First-principles data

- CaCu3Ir4O12 (space group Im-3), gallium-for-copper substitution, 1 in 6: DFT-r2SCAN DOS within ~0.4 eV of E_F 0.528 states/eV per atom
- LuAgTe2 (space group P-3m1), selenium-for-tellurium substitution, 1 in 18: DFT-r2SCAN ΔE_sub -0.64 eV